First-principles data

Task: estimate the PBEsol+DMFT result for MnAl (space group Pm-3m).
Answer: largest lasting moment of a d shell in the paramagnet 2.459 μB and largest instantaneous moment of a d shell 2.895 μB